DFT results

| crystal | symmetry | case | method | remark | result |
|---|---|---|---|---|---|
| Sm3SbO7 | No. 63 | - | hybrid DFT (HSE06) | 4f levels left out | calculated E_gap 4.52 eV |
| ZnMoO4 | P2/c | Pb on Zn's site | the study of a defect in HSE06 (with r2SCAN's lattice and size correction) | - | HSE06 donor ionization energy 1.57 eV; ionisation energy of the defect's deepest level with respect to the nearer band edge (HSE06) 1.57 eV |
| titanium chromium carbide (Ti2Cr2C3) | No. 166 | - | DFT (r2SCAN) | - | highest magnetic moment on any atom 2.03 μB; Js 0.00 T; magnitude of the spin polarization at the Fermi level 0.00 %; FM stabilisation energy against the most favourable competing order -214 meV per magnetic atom |
| MnNi4 | I4/m | - | r2SCAN+rVV10 | - | E_f -0.11 eV/atom |
| Th3Ni3As4 | I-43d | (321) surface, no spin | DFT (r2SCAN) | - | γ_surf 1.49 J/m² |
| SbAsSe3 | No. 62 | - | G0W0@r2SCAN (with r2SCAN's spin-orbit coupling added) | - | calculated minimum direct band gap (G0W0+SOC) 0.98 eV; calculated G0W0+SOC direct–fundamental gap difference 0.05 eV |
| silver hafnium telluride (Ag2HfTe3) | No. 12 | - | a learned potential, quasi-harmonic to first order, on a structure that the potential relaxed and DFT didn't | - | αL (directional avg., 300 K, ML potential) 14.2 ×10⁻⁶ K⁻¹; mean linear thermal expansion coefficient from 300 to 1000 K predicted by a machine-learning potential 14.4 ×10⁻⁶ K⁻¹; average Grüneisen parameter at 300 K from a machine-learning potential 1.19; αV KT (300 K, ML potential) 1.77 MPa/K |
| La-Mg compound La4Mg | No. 139 | (1 1 0) surface plane | DFT (r2SCAN) | - | γ_surf 0.82 J/m² |
| Hf-Hg compound Hf5Hg3 | No. 140 | - | DFT (r2SCAN) | - | calculated E_gap 0.00 eV |
| Mg2Rh5ZnB2 | P4/mbm | - | DFT (r2SCAN) | - | E_f -0.63 eV/atom |
| indium molybdenum oxide (InMoO4) | No. 65 | - | r2SCAN+rVV10 | the magnetic order is undecided | magnetization M 0.17 μB/atom |
| Ta-Al compound Ta4Al3 | No. 191 | - | DFT (r2SCAN) | - | magnetization M 0.00 μB/atom |
| GeF4 | No. 217 | - | hybrid DFT (HSE06) | - | calculated minimum direct band gap 8.14 eV |
| AuInTe2 | I-42d | - | r2SCAN+rVV10 | - | V/N 32.9 Å³/atom |
| GeNb3Te6 | Pnma | (010) surface | r2SCAN+D4 | - | vacuum work function 4.97 eV |
| PbMg8Hg16Cd7S32 | I-42m | - | HSEsol | - | E_f -0.69 eV/atom |